Q: What does r²SCAN+rVV10 give for F-43m InP(111)B on P63/mmc WSe2(0001), fit 2?
A: The interface separation energy is 0.325 J m⁻², the shortest interfacial contact distance is 2.76 angstrom and the interface dipole potential is 0.482 eV.